According to r2SCAN, MgIrCuZn (Pmmm) has a calculated band gap with spin-orbit coupling of 0.00 eV.
According to r2SCAN+rVV10, tetragonal barium rhodium iridium silicide Ba2RhIrSi2 (P-4m2) has a calculated band gap with spin-orbit coupling of 0.00 eV.
According to r2SCAN+rVV10, In3Sn2GeTe6 (C2/m) has a calculated band gap with spin-orbit coupling of 0.00 eV.
According to r2SCAN, orthorhombic calcium iridium silicide CaIrSi2 (Cmcm) has a calculated band gap with spin-orbit coupling of 0.00 eV.